First-principles data

crystal & theory & remark & result \\
\hline
Cl_O in amorphous In-Ga-Zn-O (In:Ga:Zn = 1:1:2) & HISS & a learned potential made the glass; not checked against measurements; the sites that gave a value needn't be typical & standard deviation over sites of the reaction energy of filling the O vacancy (from ½Cl2, charge 0 when empty and +1 when filled, Fermi level at the conduction band minimum) 0.39 eV \\
chlorine substituting for oxygen in amorphous gallium zinc oxide with Ga:Zn = 1:1 & DD-PBE0 & a learned potential made the glass; not checked against measurements & standard deviation over sites of the reaction energy of filling the O vacancy (from ½Cl2, charge 0 when empty and +1 when filled, Fermi level at the conduction band minimum) 0.45 eV; standard deviation over sites of the reaction energy of filling the O vacancy (from ½Cl2, charge +2 when empty and +1 when filled, Fermi level at the conduction band minimum) 0.55 eV \\
nitrogen substituting for oxygen in amorphous indium gallium oxide with In:Ga = 1:5 & DFT-r2SCAN & a learned potential made the glass; not checked against measurements, and a related check on crystals missed & standard deviation over sites of the reaction energy of filling the O vacancy (from ½N2, charge 0 when empty and -1 when filled, Fermi level at the conduction band minimum) 0.56 eV \\